Calculated properties

DFT (r2SCAN) run on Ba3AcAl8 (Pmma, orthorhombic) finished: density = 4.39 g/cm^3, formation energy ΔEcp relative to the most competing phases = 43 meV per atom, crystal binding energy relative to isolated atoms = 3.49 eV atom⁻¹